HgCd3S2Te2 (space group P3m1) by PBEsol -> ρ 6.035 g/cc, mean nearest-neighbour (NN) spacing 2.608 Å, length of lattice vector a 4.361 Å, lattice parameter c 14.32 Å, mean Cd-site bond distance (CN = 4) 2.673 Å
kesterite-type Cu2HgSnS4 by PBE -> ρ 5.396 g/cc, mean nearest-neighbour (NN) spacing 2.378 Å, length of lattice vector a 5.600 Å, lattice parameter c 11.28 Å, mean Hg-site bond distance (CN = 4) 2.596 Å [experiment: Cu2HgSnS4 (tetragonal, I-42m): density 5.56 g/cm³ (directly measured, not X-ray)]
Sn3As4 (space group P6_3/m, hexagonal) by PBE -> ρ 4.623 g/cc, mean nearest-neighbour (NN) spacing 2.675 Å, length of lattice vector a 11.21 Å, lattice parameter c 4.331 Å, mean As-site bond distance (CN = 3) 2.689 Å
Mg4PBr5 (space group P-62m, hexagonal) by PBE -> ρ 3.010 g/cc, mean nearest-neighbour (NN) spacing 2.580 Å, length of lattice vector a 7.844 Å, lattice parameter c 5.463 Å, mean Br-site bond distance (CN = 3) 2.699 Å
Sc2GaB3N6 (space group Cm, monoclinic) by PBEsol -> ρ 3.798 g/cc, mean nearest-neighbour (NN) spacing 1.627 Å, length of lattice vector a 14.50 Å, b 2.733 Å, lattice parameter c 6.213 Å, conventional unit cell angle β 101.3 deg
WS3 (tungsten trisulphide) (space group Pm-3m, cubic), +3% biaxial strain in the (001) plane by r2SCAN -> ρ 4.364 g/cc, mean nearest-neighbour (NN) spacing 2.355 Å, min. S–1NN distance 2.306 Å, maximum first-shell S–neighbour separation r_max 2.403 Å, lattice strain Δd/d_0 of the (001) planes -1.149 %
TaWS2Se2 (space group Pm, monoclinic) by PBE+D3(BJ) -> ρ 8.376 g/cc, mean nearest-neighbour (NN) spacing 2.477 Å, length of lattice vector a 5.691 Å, b 3.286 Å, lattice parameter c 12.44 Å, conventional unit cell angle β 90.01 deg
cubic perovskite BaMoO3 by PBEsol -> ρ 7.216 g/cc, mean nearest-neighbour (NN) spacing 2.174 Å, length of lattice vector a 4.015 Å, mean Mo-site bond distance (CN = 6) 2.008 Å [experiment: density 7.08 g/cm³ (cubic perovskite, theoretical density), a = 4.04 Å (cubic perovskite)]
IrRu2NiGe2 (space group P-4m2) by PBE -> ρ 11.62 g/cc, mean nearest-neighbour (NN) spacing 2.450 Å, length of lattice vector a 3.702 Å, lattice parameter c 6.237 Å, mean Ru-site bond distance (CN = 13) 2.881 Å
CaPb3 (space group Pm-3m, cubic) by PBEsol -> ρ 9.538 g/cc, mean nearest-neighbour (NN) spacing 3.441 Å, length of lattice vector a 4.866 Å, mean Ca-site bond distance (CN = 12) 3.441 Å [experiment: a = 4.89 Å (L1_2)]
WCo2 (space group I4/mmm, tetragonal) by PBEsol -> ρ 13.89 g/cc, mean nearest-neighbour (NN) spacing 2.474 Å, length of lattice vector a 2.620 Å, lattice parameter c 10.51 Å, mean Co-site bond distance (CN = 8) 2.510 Å
AgTaO3 (space group P4/mbm) by PBE -> ρ 8.945 g/cc, mean nearest-neighbour (NN) spacing 2.118 Å, length of lattice vector a 5.593 Å, lattice parameter c 3.997 Å, mean Ag-site bond distance (CN = 12) 2.814 Å [experiment: AgTaO3 (perovskite type): density 9.244 g/cm³ (X-ray cell volume)]
Ag2ScAlO4 (space group P-3m1, trigonal) by PBE -> ρ 5.728 g/cc, mean nearest-neighbour (NN) spacing 2.055 Å, length of lattice vector a 3.074 Å, lattice parameter c 12.46 Å, mean Ag-site bond distance (CN = 2) 2.109 Å
NbNi (space group R-3m, rhombohedral) by PBEsol -> ρ 8.882 g/cc, mean nearest-neighbour (NN) spacing 2.692 Å, length of lattice vector a 2.741 Å, lattice parameter c 13.06 Å, mean Nb-site bond distance (CN = 12) 2.717 Å
ordered Hf0.25Zr0.75Si2 (space group Amm2, orthorhombic) by PBEsol -> ρ 5.770 g/cc, mean nearest-neighbour (NN) spacing 2.565 Å, length of lattice vector a 7.313 Å, b 3.673 Å, lattice parameter c 14.50 Å, mean Zr-site bond distance (CN = 10) 2.786 Å
In6P5As (space group R3, rhombohedral) by PBE -> ρ 4.719 g/cc, mean nearest-neighbour (NN) spacing 2.586 Å, length of lattice vector a 7.330 Å, lattice parameter c 20.84 Å, mean In-site bond distance (CN = 4) 2.596 Å